First-principles data

| Crystal | System | Method | Remark | Result |
|---|---|---|---|---|
| Si(100)-(2×1), with one H on each dimer atom | reaction BCl3 → BCl2* + Cl* (opening one of the surface's Si-Si bonds), 1.18 nm² cell | ωB97M-V//r2SCAN+rVV10 | not checked against measurements | reaction energy from the separated reactants to the adsorbed products, with the surface annealed -0.32 eV |
| COH(ads) → CO(ads) + H(ads) on the Ru(0001) surface | - | r2SCAN+rVV10//rev-vdW-DF2 | not checked against measurements | ΔE of reaction with adsorbates at infinite separation -0.82 eV |
| MoCl₄* + B* → MoCl₃* + BCl* step on the (110) surface of Mo | - | rev-vdW-DF2 | this method puts whole depositions too far uphill | ΔE of reaction with adsorbates at infinite separation 0.94 eV |
| W(110) (clean surface) | reaction HfCp(OMe)3 → Hf(C5H5)(OMe)2* + OMe* (HfCp(OMe)3 = (cyclopentadienyl)trimethoxohafnium), supercell area of 1.13 nm² | RPBE//r2SCAN+rVV10 | not checked against measurements | E(adsorbed products) − E(separated reactants) -0.92 eV |
| reaction cyclo[C(CH2CH3)CH2CH2CHCH]* → EtCpH* + H* on Ni/Si-terminated NiSi(010) (axes b < a < c) | EtCpH: 1-ethylcyclopentadiene | RPBE//rev-vdW-DF2 | not checked against measurements | ΔE of reaction with adsorbates at infinite separation -0.41 eV |
| Cl-terminated α-cristobalite SiO₂(101) (4.9 Cl/nm²) | reaction Cl* + SiMe3(NMe2) → NMe2* + SiMe3Cl (SiMe3(NMe2) = (dimethylamino)trimethylsilane), supercell area of 1.63 nm² | ωB97M-V//r2SCAN+rVV10 | not checked against measurements | E(adsorbed products) − E(separated reactants) -0.68 eV; overall reaction energy, separated reactants to separated products -0.40 eV; reaction energy from the separated reactants to the separated products, with the surface annealed -0.52 eV; by-product desorption energy 0.28 eV |
| reaction CNH2* → NH2* + C* on Si-terminated hexagonal MoSi2(10-11) | - | RPBE//rev-vdW-DF2 | not checked against measurements | ΔE of reaction with adsorbates at infinite separation -0.80 eV |
| elementary step CoCl₂(ads) + H(ads) → CoCl(ads) + HCl(ads) on the Si-terminated (111) surface of CoSi₂ | - | RPBE//rev-vdW-DF2 | this method puts whole depositions too far uphill | ΔE of reaction with adsorbates at infinite separation 0.76 eV |
| bare (100) face of TiN | reaction Ru(chd)(CO)3 → Ru(chd)(CO)2* + CO* (Ru(chd)(CO)3 = tricarbonyl(1,3-cyclohexadiene)ruthenium) at a full inhibitor layer of pyridine (bound by pyridine → C5H4N* + ½ H2; 4.5 per nm²), supercell area of 1.78 nm² | rev-vdW-DF2//r2SCAN+rVV10 | not checked against measurements | E(adsorbed products) − E(separated reactants) 1.16 eV |
| otherwise hydrogen-covered silicon (110) surface | reaction Cl* + H* → HCl(g) (recombinative desorption) at two top atoms that surface each other across a trough (Ge-Cl and Ge-H), surface supercell of 1.25 nm² | rev-vdW-DF2//r2SCAN+rVV10 | not checked against measurements | ΔE to the non-interacting products (reaction energy) 2.29 eV |
| the reaction Al(CH3CH(CH2)CH3)Cl2* → Al(CH3CH(CH2)CH3)Cl* + Cl* on Al/Rh-terminated RhAl(110) | - | rev-vdW-DF2 | this method puts whole depositions too far uphill | ΔE of reaction with adsorbates at infinite separation -0.01 eV |
| Cu(111) (clean surface) | reaction HfCp(NMe2)3 → Hf(C5H5)(NMe2)2* + NMe2* (HfCp(NMe2)3 = (cyclopentadienyl)tris(dimethylamido)hafnium) at a full inhibitor layer of hexafluoroacetylacetone (enol) (bound by Hhfac → C5HO2F6* + ½ H2; 2.7 per nm²), less one molecule per cell,, supercell area of 1.48 nm² | rev-vdW-DF2//r2SCAN+rVV10 | not checked against measurements; the inhibitors move aside, over an unknown barrier | E(adsorbed products) − E(separated reactants) 0.34 eV |
| the reaction AlH(N(CH3)3)* → AlH* + N(CH3)3* on Co(0001) | - | rev-vdW-DF2 | this method puts whole depositions too far uphill | ΔE of reaction with adsorbates at infinite separation 0.31 eV |
| the reaction CHCC* → CH* + C2* on Ni(111) | - | optB88-vdW//rev-vdW-DF2 | not checked against measurements | ΔE of reaction with adsorbates at infinite separation 0.23 eV |
| the reaction Rh(CO)* → Rh* + CO* on Rh(111) precovered with 7.9 O per nm² | 1.01 nm² cell | rev-vdW-DF2 | this method puts whole depositions too far uphill; the layer rearranges into a higher form than its reference, and a lower one may exist; the search may have missed a lower arrangement of the layer | ΔE of reaction with adsorbates at infinite separation -0.07 eV |
| *RuCl(CO)₃ + *AlH₃Cl → *RuHCl(CO)₃ + *AlH₂Cl on Al-terminated RuAl(100) | - | rev-vdW-DF2 | this method puts whole depositions too far uphill | ΔE of reaction with adsorbates at infinite separation 0.64 eV |
| the reaction CCHCHC* → CHCHC* + C* on Si-terminated C49-TiSi2(021) (axes a < c < b) | - | rev-vdW-DF2 | not checked against measurements | ΔE of reaction with adsorbates at infinite separation -0.46 eV |
| reaction Ru(dmbd)* → Ru* + dmbd* on Ru/Si-terminated CsCl-type RuSi(110) | dmbd: 2,3-dimethylbutadiene | rev-vdW-DF2 | this method puts whole depositions too far uphill | ΔE of reaction with adsorbates at infinite separation 1.11 eV |
| surface reaction SiCl₂OC(CH₃)(CHC(CH₃)(O))(ads) → SiClOC(CH₃)(CHC(CH₃)(O))(ads) + Cl(ads) on PtSi(011) with Si termination (b < a < c setting) | - | rev-vdW-DF2 | not checked against measurements | ΔE of reaction with adsorbates at infinite separation -0.35 eV |
| m-ZrO₂(1̄11) hydroxylated with 4.5 bridging OH nm⁻² | reaction O-H* + Ru(EtCp)2 → O-Ru(EtCp)* + EtCpH (Ru(EtCp)2 = bis(ethylcyclopentadienyl)ruthenium) at a full inhibitor layer of butanal (bound by butanal + H* → C4H9O*; 3.0 per nm²), less one molecule per cell,, supercell area of 1.33 nm² | ωB97M-V//r2SCAN+rVV10 | not checked against measurements | E(adsorbed products) − E(separated reactants) 1.41 eV |
| the reaction SiF2I* → SiF2* + I* on Si-terminated NbSi2(10-12) | - | rev-vdW-DF2 | not checked against measurements | ΔE of reaction with adsorbates at infinite separation -0.35 eV |
| the reaction CH2CO* → CH2C* + O* on Ir(211) | - | RPBE//rev-vdW-DF2 | not checked against measurements | ΔE of reaction with adsorbates at infinite separation -0.34 eV |
| HfO₂ in non-crystalline form | reaction Hf-O + H2O → Hf-OH + H-O of one molecule with one Hf-O bond, lowest located in a site search for this bond type | r2SCAN on r2SCAN+rVV10 geometries | the same calculation in r2SCAN+rVV10 missed its lab check on reaction energies; a learned potential made the glass; the search is unsure in glasses with a metal; the attacked bond doesn't fully break | ΔE_rxn (vs. free molecule + empty glass, negative = favourable) -1.12 eV |
| a-SiN:H with 20 at.% H (Si₄₄N₆₂H₂₆ model) | reaction Si-H + HF → Si-F + H2 of one molecule with one Si-H bond, one 1.48 Å bond chosen for a low-energy saddle point, first shell of the attacked Si: H at 1.48 Å and N at 1.71, 1.76 and 1.79 Å, first shell of the leaving H: 1 Si | r2SCAN+rVV10 | this method missed its lab check on reaction energies; the glass is a bond-switching model | E(reacted glass) + E(gas-phase by-product) − E(pristine glass) − E(gas-phase reactant) -1.54 eV |